First-principles data

formula; space group; functional; enthalpy of formation [eV per atom]
Cr₂CoSe₄; #227; r²SCAN; -0.7
Cr₃K₂F₉; #38; r2SCAN+U; -2.9
Tc₂Os₂Ba₃O₁₂; #166; r²SCAN; -2.0
CaCoMnO5; P-1; r2SCAN+U; -2.0
FePb₃As₈O₂₄; #10; r2SCAN+U+rVV10; -1.5
half-Heusler TiPdSn; F-43m; r2SCAN+rVV10; -0.6
RhSmTe; #216; PBE; -1.1
InMnLa₂O₆; #14; r2SCAN+U+rVV10; -3.0
In₂Ti₆N; #164; r²SCAN; -0.7
Zn₄PdLaGe₂; #123; r²SCAN; -0.5
Cu₃RbI₄; #3; r2SCAN+rVV10; -0.5
VBi₂AgO₆; #8; r²SCAN; -1.6